DFT results

## HgBe₃Se₄ [P4̄3m, no. 215]
PET-OMat-S (machine-learned potential) results
energy of mixing from HgSe and BeSe in the F-43m structure: 96.12 meV/atom